Computed values

* baddeleyite-type HfO<sub>2</sub>, fluorine–vacancy complex (FO–VO), charge 0, spin 1/2, on the O site with 4 Hf at a mean 2.20 Å and the O site with 3 Hf at a mean 2.08 Å, about C1 symmetry, nucleus: Hf with 7 O at 2.04 to 2.26 Å, 5.75 Å from the atom with the most spin: DFT-HSE06 (remark: hardly checked against measurements for such a metal; the orbital term is left out, and may be large; the isotropic part lacks core polarization) A<sub>iso</sub>(¹⁷⁷Hf) 17.7 MHz, ¹⁷⁷Hf anisotropic hyperfine parameter b (A∥ = a + 2b) -0.43 MHz